Calculated properties

compound	space group	functional	result
BaInO₄Y	P2₁/c	r2SCAN with spin–orbit coupling	hole-band spin splitting 0.00 meV; linear-in-k valence-band spin-splitting parameter 0.00 eV Å; spin splitting Δ_CB 0.00 meV; coefficient α of the linear-in-k spin splitting in the conduction band 0.00 eV Å
CaGeO₈P₂	C2/m	DFT (r2SCAN)	m_h* at 15° from [101̄] 1.3 m₀; hole effective mass along b 1.4 m₀; m_h* at 9° from [101] 22 m₀